We ran transition-state theory on r2SCAN+rVV10 on the reaction Si-H + H2 → Si-H + H2 of one molecule with one Si-H bond in Si44N62H26 supercell representing amorphous SiN:H with 20 at% H (attack at Si bearing 1 H and 3 N, leaving H attached to 1 Si, at one 1.48 Å bond selected for a low-energy TS) (remark: not checked against measurements; the glass is a bond-switching model; other bonds change too; no tunnelling or back reaction) and found that its base-10 logarithm of the ZPE-inclusive rate prefactor in s⁻¹ at 25 °C is 9.4, its log10 rate coefficient (s⁻¹, molecule already at the bond, 400 °C) is -4.5, its log10 per-bond rate (s⁻¹, equilibrated with 1 bar of gas, 400 °C) is -6.9, its base-10 logarithm of the ZPE-inclusive rate prefactor in s⁻¹ at 400 °C is 9.4, its log10 rate coefficient (s⁻¹, molecule already at the bond, 900 °C) is 1.2 and its log10 per-bond rate (s⁻¹, equilibrated with 1 bar of gas, 900 °C) is -1.2.
When the reaction Si-N + HF → Si-F + H-N of one molecule with one Si-N bond in amorphous-phase Si2N2O (for cleavage of one 1.75 Å bond selected for a low transition-state energy, where the attacked Si has 4 N neighbors and the departing N has 3 Si neighbors, with angles of 115° and 154° to the bond at that N) is calculated with transition-state theory on r2SCAN+rVV10 (remark: not checked against measurements; a learned potential made the glass; the attacked bond doesn't fully break; no tunnelling or back reaction), the base-10 logarithm of the ZPE-inclusive rate prefactor in s⁻¹ at 900 °C is 12.4.
We ran transition-state theory on r2SCAN+rVV10 on the reaction Si-O + H2O → Si-OH + H-O of one molecule with one Si-O bond in low-k organosilicate glass (SiCOH) with a 1:3 CH3:Si ratio (Si30C10O55H30 supercell) (at a typical Si–O–Si linkage of 164°, breaking bond 1.6 Å, target Si bonded to 4 O, leaving O to 2 Si) (remark: not checked against measurements; the glass is a bond-switching model; a higher saddle may lie on the way; no tunnelling or back reaction) and found that its base-10 logarithm of the ZPE-inclusive rate prefactor in s⁻¹ at 900 °C is 11.6.
We ran transition-state theory on r2SCAN+rVV10 on the reaction Si-H + HF → Si-F + H2 of one molecule with one Si-H bond in amorphous hydrogenated silicon carbide (a-SiC:H) containing 42 at.% hydrogen (Si40C44H60 model) (one typical 1.48 Å Si–H bond, bonded neighbours: 1 H and 3 C for the target Si, 1 Si for the outgoing H) (remark: not checked against measurements; the glass is a bond-switching model; no tunnelling or back reaction) and found that its base-10 logarithm of the ZPE-inclusive rate prefactor in s⁻¹ at 900 °C is 12.3.